CH3Cl on the Al/Cu-terminated η2-CuAl(001) surface, with a the longest and b the shortest cell axis was studied in r²SCAN+rVV10//rev-vdW-DF2 (remark: the same calculation in rev-vdW-DF2 missed its lab check), where its E_ads (negative if bound) equals -0.49 eV and its ΔE_f (vs. CH4(g), HCl(g), H2(g)) equals 0.45 eV.
Within r²SCAN+rVV10//rev-vdW-DF2, CH3 adsorbed on Si-terminated CoSi2(111) precovered with 1.3 iPr-amd per nm² (1.49 nm² cell, iPr-amd: N,N'-diisopropylacetamidinate) (remark: the same calculation in rev-vdW-DF2 missed its lab check on clean surfaces) is found to have an E_ads (negative if bound) of -2.20 eV.
Ni(iPr-amd)2 adsorbed on Al/Ni-terminated NiAl(110) precovered with 1.8 CH3CH(CH2)CH3 per nm² (1.64 nm² cell, iPr-amd: N,N'-diisopropylacetamidinate) was studied in optB88-vdW//rev-vdW-DF2 (remark: the same calculation in rev-vdW-DF2 missed its lab check on clean surfaces), where its E_ads (negative if bound) equals -2.28 eV and its change in adsorption energy relative to the clean surface (positive = weaker binding) equals 0.09 eV.
Within rev-vdW-DF2, CH3OH on MeCp-covered Ru(0001) (MeCp coverage 1.9 nm⁻²) (surface cell area 1.59 nm²) (remark: this method missed its lab check on clean surfaces) is found to have an E_ads (negative if bound) of -0.58 eV.
HCOOH on MeCp-covered Rh(111) (MeCp coverage 1.9 nm⁻²) (surface cell area 1.57 nm²) was studied in rev-vdW-DF2 (remark: this method missed its lab check on clean surfaces), where its E_ads (negative if bound) equals -0.63 eV.
Mo(C6H6)2 adsorbed on the I-precovered (4.8 nm⁻²), Si-terminated (112) surface of tetragonal MoSi2 (surface cell area 1.65 nm²) was studied in r²SCAN+rVV10//rev-vdW-DF2 (remark: the same calculation in rev-vdW-DF2 missed its lab check on clean surfaces; includes a transfer of charge that depends on the cell, and is probably overstated), where its E_ads (negative if bound) equals -1.51 eV and its change in adsorption energy relative to the clean surface (positive = weaker binding) equals -0.40 eV.
H2 on anatase TiO2(101) with a fluorinated surface of 5.2 terminal F and 5.2 bridging F per nm² (adsorbed as the whole molecule, 0.86 per square nanometre) was studied in RPBE-D3//r²SCAN+rVV10 (remark: not checked against measurements), where its adsorption energy E_ads (negative = exothermic) equals -0.08 eV.
Within vdW-DF2, Si(OEt)4 adsorbed on bare Ta(110) (adsorbed as the whole molecule, 0.81 per square nanometre) (remark: the same calculation in r2SCAN+rVV10 missed its lab check; at best metastable, as a reacted form is lower in r2SCAN+rVV10) is found to have an adsorption energy E_ads (negative = exothermic) of -1.27 eV.
Within HSE06-D3//r²SCAN+rVV10, B2H6 adsorbate on a substrate-free WS2 monolayer (adsorbed as the whole molecule, 0.72 per square nanometre) (remark: not checked against measurements) is found to have an adsorption energy E_ads (negative = exothermic) of -0.33 eV.
CH3OH on MeCp-covered Ir(111) (MeCp coverage 1.9 nm⁻²) (surface cell area 1.61 nm²) was studied in rev-vdW-DF2 (remark: this method missed its lab check on clean surfaces), where its E_ads (negative if bound) equals -0.54 eV.
Within optB88-vdW//rev-vdW-DF2, HN(CH3)2(ads) on the mixed Sc–Si termination of ScSi(010) (unit cell edges c < a < b) (remark: the same calculation in rev-vdW-DF2 missed its lab check) is found to have an E_ads (negative if bound) of -1.24 eV and a ΔE_f (vs. CH4(g), NH3(g), H2(g)) of 0.63 eV.
iodine adatom on Si-terminated NbSi2(10-12) bearing 9.8 preadsorbed Si atoms per square nanometre (surface cell area 1.53 nm²) was studied in rev-vdW-DF2 (remark: this method missed its lab check on clean surfaces), where its E_ads (negative if bound) equals -2.61 eV and its change in adsorption energy relative to the clean surface (positive = weaker binding) equals 0.20 eV.